rev-vdW-DF2//r²SCAN+rVV10 predicts that the reaction MoO2Cl2 → MoOCl2* + O* at a full inhibitor layer of methanethiol (bound by MeSH → CH3S* + ½ H2; 7.8 per nm²) on bare Mo(110) slab (cell footprint 1.54 nm²) (remark: not checked against measurements; the top may be a constrained point on the way into the layer) has an apparent activation energy relative to the separated reactants of -0.12 eV and a ΔETS, inhibited minus uninhibited surface, each at its best site of 4.53 eV.

optB88-vdW//r²SCAN+rVV10 predicts that the reaction HfCp(OMe)3 → Hf(C5H5)(OMe)2* + OMe* (HfCp(OMe)3 = (cyclopentadienyl)trimethoxohafnium) at a full inhibitor layer of bis(dimethylamino)dimethylsilane (bound by SiMe2(NMe2)2 → SiC6H17N2* + ½ H2; 1.9 per nm²) on bare Ru(0001) slab (cell footprint 1.57 nm²) (remark: not checked against measurements; the inhibitors move aside, over an unknown barrier) has an apparent activation energy relative to the separated reactants of 1.67 eV, an activation barrier relative to the adsorbed state of 2.58 eV, a ΔETS, inhibited minus uninhibited surface, each at its best site of 3.60 eV and an energy change of reaction from isolated reactants to adsorbed products of 0.88 eV.

optB88-vdW//r²SCAN+rVV10 predicts that the reaction O-H* + RuO4 → O-RuO3(OH)* at a full inhibitor layer of butyltrihydroxysilane (bound by Si(nBu)(OH)3 + H* → SiC4H11O2* + H2O; 2.8 per nm²) on amorphous SiO2 with 4.1 OH per nm² (1.45 nm² cell) (remark: not checked against measurements; one patch of a glass that a learned potential made; the slab has a lower form) has an apparent activation energy relative to the separated reactants of 0.99 eV, an activation barrier relative to the adsorbed state of 1.50 eV, a ΔETS, inhibited minus uninhibited surface, each at its best site of 0.46 eV and an energy change of reaction from isolated reactants to adsorbed products of 0.78 eV.

HSE06-D3(BJ)//r²SCAN+rVV10 gives the reaction [C2H3O2]* + Ru(EtCp)2 → EtCp* + [C2H3O2]Ru(EtCp) (Ru(EtCp)2 = bis(ethylcyclopentadienyl)ruthenium) at a full inhibitor layer of acetic acid (bound by AcOH + NH2* → C2H3O2* + NH3; 4.3 per nm²), less one molecule per cell, on amorphous Si3N4 with 4.3 NH2 and 4.3 NH per nm² (1.16 nm² cell) (remark: not checked against measurements; from a constrained structure, not a true saddle; its edge-sharing tetrahedra may be unusually reactive; one patch of a glass that a learned potential made; the slab has a lower form) an apparent activation energy relative to the separated reactants of 4.54 eV and an activation barrier relative to the adsorbed state of 5.52 eV.

ωB97M-V//r²SCAN+rVV10 gives the reaction [C5H7O2]* + Mo(CO)6 → [C5H7O2]Mo(CO)5* + CO at a full inhibitor layer of acetylacetone (enol) (bound by Hacac + OH* → C5H7O2* + H2O; 3.6 per nm²), less one molecule per cell, on amorphous Al2O3 surface bearing 7.2 OH groups per nm² (cell footprint 1.11 nm²) (remark: not checked against measurements; one patch of a glass that a learned potential made; the slab has a lower form) an apparent activation energy relative to the separated reactants of 0.76 eV, an activation barrier relative to the adsorbed state of 1.30 eV, an energy change of reaction from isolated reactants to adsorbed products of 0.27 eV and a net reaction energy with reactants and products at infinite separation of 0.39 eV.

r²SCAN+rVV10 gives the reaction [C5H4N]* + Hf(NEtMe)4 → NEtMe* + [C5H4N]Hf(NEtMe)3* (Hf(NEtMe)4 = tetrakis(ethylmethylamido)hafnium) at a full inhibitor layer of pyridine (bound by pyridine → C5H4N* + ½ H2; 4.7 per nm²) on bare W(110) (1.48 nm² cell) (remark: not checked against measurements; a structure isn't fully relaxed; from a constrained structure, not a true saddle) an apparent activation energy relative to the separated reactants of 5.38 eV and an activation barrier relative to the adsorbed state of 6.13 eV.